Simulation summary

Formula	Symmetry	Method	Static Kurtz–Perry effective NLO coefficient dKP [pm/V]	Largest static nonlinear optical coefficient d for parallel polarisations [pm/V]
InGaSe₂S	Cmc2₁	r²SCAN, static, by perturbation theory	9.67	13.96
LiMoAsO₄F₂	P2₁2₁2	r²SCAN, static, by perturbation theory	5.80	7.92
NbWONI4	P1	r²SCAN, static, by perturbation theory	25.98	53.40
Na2CuAsS4	I-4	r²SCAN, static, by perturbation theory	71.87	98.19
Si₂(CN₂)N₂	Aea2	r²SCAN, static, by perturbation theory	0.78	1.19
Cd₂SiTe₂Se₂	C2	r²SCAN, static, by perturbation theory	45.27	64.95
CuCd₂AlTe₄	I-4	r²SCAN, static, by perturbation theory	48.29	65.98
(PH₄)Cl·3HF	R3	r²SCAN, static, by perturbation theory	1.51	2.24
CuCdBS3	Cc	r²SCAN, static, by perturbation theory	23.15	33.64
AgCdBS₃	Cc	r²SCAN, static, by perturbation theory	28.69	55.00
GaAsS₃	Cmc2₁	r²SCAN, static, by perturbation theory	21.15	28.14
BiV₂SbO₈	C2	r²SCAN, static, by perturbation theory	6.31	10.78
Zn₂GeS₄	I-4	r²SCAN, static, by perturbation theory	15.40	21.04
(PH₄)Br·3HF	R3	r²SCAN, static, by perturbation theory	2.77	4.08
Cs2Te2S	Cc	r²SCAN, static, by perturbation theory	403.05	936.27
ordered Cd₀.₅Zn₀.₅S	I-42d	r²SCAN, static, by perturbation theory	10.22	13.96
BaSnP₂S₆	P2₁	r²SCAN, static, by perturbation theory	5.92	9.61
MgSn₂F₆	Pmn2₁	r²SCAN, static, by perturbation theory	0.67	1.23
Ga₂PSe	P6₃mc	r²SCAN, static, by perturbation theory	64.94	146.55
NaCdBSe₃	Cc	r²SCAN, static, by perturbation theory	19.84	38.10
Hg₃Te₂I₂	I2₁3	r²SCAN, static, by perturbation theory	1.11	1.51